Task: estimate the DFT-LDA result for Pd2Si in P4/nmm.
Answer: density of states within about 0.2 eV of the Fermi level 0.142 states/eV per atom

Q: What does TASK give for the Au2Nb(10-10) surface in P6/mmm, no. 191 (12.0 Å thick layer)?
A: The density of states within about 0.2 eV of the Fermi level is 0.727 states/eV per atom.

Q: What does r2SCAN+D4 give for a 2D form of Bi2Te3 in R3m, no. 160 (2L)?
A: The cleavage energy is 0.25 J/m².

Q: What does SevenNet-0 (machine-learned potential) give for CoIrSrSi2 in I-4m2, no. 119?
A: The lowest optical phonon at the zone centre (negative if imaginary) is 95.06 cm⁻¹.

Q: What does GGA-PBEsol give for a Cu substitutional on Mo (Cu_{Mo}) in D019 Ir3Mo (1 of 6 replaced)?
A: The density of states within about 0.4 eV of the Fermi level is 0.612 states/eV per atom.

Q: What does r2SCAN+rVV10 give for a neutral Au-on-Ca antisite (Au_{Ca}) in Au4YCa3 in Im-3m, no. 229 (32-atom cell, chemical potentials of the pure elements)?
A: The formation energy is 1.25 eV.

Task: estimate the HISS result for TaRhP in Pnma.
Answer: computed band gap 0.00 eV
Measurements on it find a band gap of 0 eV (C37 (Co2Si type), a metal, no gap).

Q: What does HSE give for a neutral vacant C site (Va_{C}) (next to 1 Ge and 3 Sn) in SnGe3C2 in P3m1, no. 156 (supercell size: 24 atoms)?
A: The density of states within about 0.4 eV of the Fermi level is 0.198 states/eV per atom.

Q: What does HSE give for a N substitutional on O (N_{O}) (site 2 of 3) in Ti2LaKO6 in P4/mmm, no. 123 (doped with 16.7% nitrogen)?
A: The computed widest gap near the Fermi level is 1.087 eV, the computed gap between filled and empty levels is 0.000 eV, the net spin moment of the cell is 1 μB and the largest spin moment on one atom is 0.685 μB.

Task: estimate the HSE result for UGe3 in Pm-3m, no. 221.
Answer: density of states within about 0.2 eV of the Fermi level 0.629 states/eV per atom and mean Fermi velocity 4.523 10⁵ m/s

Task: estimate the HSE result for a Pt substitutional on Ni (Pt_{Ni}) (next to 4 Cu and 8 Ni) in CuNi4Co3 in P4mm, no. 99 (doped with 25% platinum) (remark: doubtful: the cell isn't fully relaxed).
Answer: density of states within about 0.4 eV of the Fermi level 0.441 states/eV per atom, spin polarisation near the Fermi level -48.30 %, net spin moment of the cell 8.742 μB and largest spin moment on one atom 2.129 μB

Task: estimate the GGA-PBEsol result for Tl2PdCl6 in Fm-3m, no. 225.
Answer: lowest optical phonon at the zone centre (negative if imaginary) 27.90 cm⁻¹

Q: What does HSE give for an Au substitutional on Fe (Au_{Fe}) in tetragonal Fe2B (1 of 16 replaced)?
A: The density of states within about 0.4 eV of the Fermi level is 0.286 states/eV per atom, the spin polarisation near the Fermi level is -12.40 %, the net spin moment of the cell is 39.02 μB and the largest spin moment on one atom is 2.962 μB.

Q: What does r2SCAN+rVV10 give for CoTeBr in R3m, no. 160?
A: The mean electron effective mass is 0.76 electron masses.

Q: What does rMS-RPBEl give for a neutral vacant N site (Va_{N}) (next to 1 Al and 3 Ga) in AlGa5N4P2 in P3, no. 143 (supercell size: 36 atoms) (remark: doubtful)?
A: The net spin moment of the cell is 0.406 μB and the largest spin moment on one atom is 0.068 μB.

Task: estimate the r²SCAN result for Ba2MgZn3Si4 in P-4m2.
Answer: lattice constant a 4.449 Å and lattice constant c 10.80 Å

Task: estimate the rev-vdW-DF2 result for a neutral vacant Cd site (Va_{Cd}) (next to 4 Te) in Cd2PbSTe2 in P3m1, no. 156 (supercell size: 24 atoms) (remark: doubtful: it relaxed to a cell whose proportions differ from the given one's by over 8%).
Answer: computed widest gap near the Fermi level 0.809 eV and computed gap between filled and empty levels 0.000 eV

Task: estimate the GGA-PBEsol result for a neutral Rh interstitial in Sr2RhPt3Si4 in P-4m2 (30-atom cell, from the pure elements).
Answer: formation energy 2.11 eV

Q: What does HSE give for a Co substitutional on Rh (Co_{Rh}) in B2 AlRh in Pm-3m, no. 221 (1 of 16 replaced)?
A: The substitution energy is 1.98 eV.

Q: What does HSEsol+SOC give for Ru2Al11Pb in P1 (far pair) (remark: doubtful: it includes the strain energy of another functional's geometry)?
A: The interaction energy of the pair (negative for attraction) is -0.206 eV.

Q: What does r2SCAN+rVV10 give for Sc6Zn5Sn in Cmmm?
A: The volume is 18.9 Å³ per atom.

Q: What does HSE give for ScLuH2O2Se2 in Pm, no. 6?
A: The density is 5.610 g/cm³, the mean distance to the nearest neighbour is 1.726 Å, the mean distance from Lu to its 3 nearest neighbours is 2.301 Å and the mean distance from Sc to its 3 nearest neighbours is 2.223 Å.

Task: estimate the r2SCAN+D3(BJ) result for a Sr substitutional on Mg (Sr_{Mg}) in wurtzite MgTe in P6_3mc, no. 186 (1 of 24 replaced).
Answer: substitution energy -1.02 eV

Task: estimate the GGA-PBEsol result for a Pb substitutional on Si (Pb_{Si}) in Pd6Ca2Si in R-3m, no. 166 (1 of 4 replaced).
Answer: substitution energy 2.86 eV